DFT results

r2SCAN with HSE06 band edges run on GaAl7N8 [Cm], Mo on Ga's site, an ordered alloy (remark: less sure for a partly filled d or f shell; a charge may not be stable; the host's gap may be too narrow) finished: (-1/-2) charge transition level above the VBM = 5.10 eV, (-1/-2) charge transition level below the CBM = 0.12 eV
HSE run on wurtzite zinc oxide, substitutional selenium impurity at the oxygen site (remark: the host's gap may be too narrow) finished: (+2/0) charge transition level above the VBM = 0.32 eV, (+2/0) charge transition level below the CBM = 2.23 eV
G₀W₀@r2SCAN + r2SCAN relaxation energies run on o-hafnia [Pca2₁], silver interstitial (remark: a lower state may be missing; less sure for a partly filled d or f shell; the carriers may be the host's own; the host's gap may be too narrow; not converged with the cell's size; not checked against measurements) finished: (+3/+2) charge transition level above the VBM = 0.73 eV, (+2/+1) charge transition level above the VBM = 1.23 eV, (+1/-1) charge transition level above the VBM = 4.59 eV
DD-r2SCAN run on baddeleyite (zirconium dioxide), substitutional rhenium impurity at the zirconium site, μ_tot(q = -4) = 1 μB, μ_tot(q = -5) = 0 μB (remark: one charge is never the lowest (negative U)) finished: (-4/-5) charge transition level above the VBM = 5.31 eV, (-4/-5) charge transition level below the CBM = 0.70 eV
r2SCAN with HSE06 band edges run on wurtzite AlN [P63mc], interstitial Au (remark: a lower state may be missing; spin-orbit coupling matters here, and is left out; less sure for a partly filled d or f shell; an unsure finite-size correction; the host's gap may be too narrow) finished: (+2/+1) charge transition level above the VBM = 0.45 eV, (+2/+1) charge transition level below the CBM = 5.15 eV
HSE run on wurtzite gallium nitride, pair made of a nitrogen vacancy and a substitutional calcium impurity at the gallium site, μ_tot(q = +1) = 1 μB, μ_tot(q = 0) = 0 μB finished: (+1/0) charge transition level above the VBM = 0.93 eV, (+1/0) charge transition level below the CBM = 2.28 eV
PBEsol on r2SCAN geometries run on Mo atom dissolved interstitially in amorphous SiOCN with 11% H content, averaged over cells with only the lowest-energy site of each counted (remark: not checked against measurements; the glass is a bond-switching model) finished: (+2/+1) charge transition level above the VBM = 0.90 eV, (+1/0) charge transition level above the VBM = 1.86 eV
HSE run on 4H-silicon carbide, silicon vacancy, quasi-cubic (k) Si site, total magnetic moment 3 μB for q = -1 and 2 μB for q = -2, metastable configuration for q = -1 finished: (-1/-2) charge transition level above the VBM = 2.39 eV, (-1/-2) charge transition level below the CBM = 0.75 eV
r2SCAN+rVV10 run on zinc substituting for germanium in a free-standing black-phosphorus-like puckered GeSe monolayer (remark: the carrier is lower when delocalised; an unsure charge correction; such values missed their lab check) finished: (+2/0) charge transition level above the VBM = -0.79 eV, (+2/0) charge transition level below the CBM = 2.40 eV, position of the +2/0 defect transition level relative to E_vac = -5.78 eV
r2SCAN+rVV10 on r2SCAN geometries run on an extra Mo atom in porous organosilicate glass (SiCOH) with two methyl groups to three Si, mean over cells' lowest sites (remark: not checked against measurements; the glass is a bond-switching model) finished: (+2/+1) charge transition level above the VBM = 1.60 eV, (+1/0) charge transition level above the VBM = 3.46 eV
r2SCAN+rVV10 with HSE06 band edges run on 2H-MoSe2 [P63/mmc], Y on Mo's site (remark: a charge may not be stable; less sure for a partly filled d or f shell; this method missed its lab check) finished: (-2/-3) charge transition level above the VBM = 1.27 eV, (-2/-3) charge transition level below the CBM = 0.13 eV
r²SCAN run on substitutional nitrogen impurity (N_O) in amorphous In-Ga-Zn-O of composition In:Ga:Zn = 1:2:1, oxygen site, nearest neighbors in the defect-free cell: Zn 1.99 Å, In 2.16 Å, Ga 2.18 Å, In 2.23 Å (remark: a learned potential made the glass; not checked against measurements, and a related check on crystals missed; one site in one model) finished: (+1/-1) charge transition level above the VBM = 0.51 eV